OH-terminated GaN(0001) with H₂O replacing OH on one in four of the top Ga atoms, surface O atom (bonded to Ga, and to Si of the adsorbate; level with the adsorbate-free surface's top heavy atom) beside the adsorbed product of the step O-H* + SiH3(NiPr2) → O-SiH3* + HNiPr2, at a coverage of 0.95/nm² by HSE06 ΔSCF on r2SCAN+rVV10 geometries (remark: its lab check passed, but had no case like this; the slab has an unscreened polarization field; the surface is metastable, as it has a lower form; the slab's own field lowers the top's lines by roughly 0.2 eV against the substrate's; the product may have lower forms) → O 1s core-level binding energy (CLBE, from the surface's pre-adsorption vacuum level, aligned to one measured peak) 535.57 eV
otherwise H-saturated Ge(110), reaction CH3* + H* → CH4(g) (recombinative desorption) at two top atoms that face each other across a trough (Ge-CH3 and Ge-H), surface supercell of 1.36 nm² by r2SCAN+rVV10 → zero-point-energy correction to the energy barrier from the initial state of the path -0.06 eV
α-cristobalite SiO₂(101) terminated by 4.9 non-geminal single silanol groups per nm², reaction O-Ni(acac)* + H2O → O-Ni(OH)* + Hacac (co-reactant's ligand exchange; following O-H* + Ni(acac)2 → O-Ni(acac)* + Hacac; the grafted Ni is bonded to one O and one OH of the surface), surface supercell of 1.63 nm² by transition-state theory on rev-vdW-DF2//r2SCAN+rVV10 (remark: r2SCAN+rVV10 missed its lab check on barriers; the products lie above the transition state; the saddle may be that of another motion) → log10 r (r in s⁻¹ per free site), from the gas phase at 1 Torr and 100 °C -11.4, log10 r (r in s⁻¹ per free site), from the gas phase at 1 Torr and 200 °C -8.5, log10 r (r in s⁻¹ per free site), from the gas phase at 1 Torr and 300 °C -6.7, log10 r (r in s⁻¹ per free site), from the gas phase at 1 Torr and 400 °C -5.3, log₁₀ of the first-order rate constant for reaction from the adsorbed state, in s⁻¹, at 100 °C -8.3, log₁₀ of the first-order rate constant for reaction from the adsorbed state, in s⁻¹, at 200 °C -3.9
Ag/1T-HfS₂ monolayer (single adatom) by rev-vdW-DF2 (remark: the same calculation in r2SCAN+rVV10 missed its lab check on metal adatoms) → ΔE_ads from the free atom (negative = exothermic) -1.311 eV